Simulation summary

| Crystal | Symmetry | Theory | Remark | Energy of mixing from BaAu2F12 and BaAg2F12 in the P-4m2 structure [meV/atom] |
|---|---|---|---|---|
| BaAgAuF12 | Pmm2 | rev-vdW-DF2 | doubtful: the cell and its end members may not have kept one structure | -0.572 |